{"compound": "K2CdZnF6", "space_group": "Fm-3m, No. 225", "method": "DD-RSH-CAM", "calculated smallest direct gap [eV]": 9.895}
{"compound": "Mg2HgZnTe4", "space_group": "Pmm2, No. 25", "system": "+1.6% (100) biaxial strain", "method": "PBE0", "calculated smallest direct gap [eV]": 2.278}
{"compound": "Cs2PdF3Cl", "space_group": "Amm2, No. 38", "method": "DFT-HSE06", "calculated smallest direct gap [eV]": 3.965}
{"compound": "InGaAl2N4", "space_group": "I-42m, No. 121", "system": "-1.2% (001) biaxial strain", "method": "mBEEF", "calculated smallest direct gap [eV]": 2.457}